DFT results

rutile tin dioxide in P4_2/mnm, hydrogen-vacancy pair (H_i–V_O), charge +1, C2v symmetry, local vibrational mode: the highest of 3
functional: RPBE at r²SCAN's lattice
remark: the H fills the vacancy
mode frequency (harmonic): 1109 1/cm